First-principles data

## thermal ALD of Ir on Ir(211) from IrF6, then N2H4, doses: 10 Pa for 2 s then 100 Pa for 10 s, with 5 s purges
a mean-field microkinetic model on rev-vdW-DF2 (worse than guessing on published processes) results
remark: this model missed its lab check; every site acts as a step edge in the model; etching; that may be false, as this functional puts deposition too far uphill
net Ir growth per cycle at 200 °C: -45 atoms/nm²
net Ir growth per cycle at 300 °C: -2400 atoms/nm²
net Ir growth per cycle at 400 °C: -18000 atoms/nm²

## thermal ALD of IrSi on Si-terminated IrSi(011) (axes b < a < c) from Ir(acac)(CO)2, then Si2Cl6, then H2, doses: 10 Pa for 2 s then 100 Pa for 10 s then 100 Pa for 10 s, with 5 s purges, acac: acetylacetonate
a mean-field microkinetic model on RPBE//rev-vdW-DF2 (worse than guessing on published processes) results
remark: this model missed its lab check; growth from the precursor alone may be false; the precursor already loosens a ligand as it lands; the model has no sink for the precursor's carbon, so any that stays limits growth; saturation is unsure, as dense layers rebuild the surface; no growth of IrSi, with solid SiO2 favoured; that may be false, as this functional puts deposition too far uphill; not yet steady
net Ir growth per cycle at 100 °C: 0.00 atoms/nm²
net Si growth per cycle at 100 °C: 0.00 atoms/nm²